Simulation summary

Crystal; Case; Theory; Remark; Vertical transition level for charge +2 to +1 above the VBM of 4H-SiC [eV]; Relaxation energy after the vertical transition from charge +2 to +1 [eV]; ΔQ between the relaxed geometries of charge states +2 and +1 [amu^½ Å]
near-interface oxygen interstitial in SiO₂/4H-SiC(11̄00); 4H-SiC side of interface 2, 1.8 Å deep, C_1Si_1 in the +2 state, Si_3 in the -2 state; HSE06; "one site in one model; one charge is only metastable; this method missed its lab check"; 0.33; 0.80; 1.5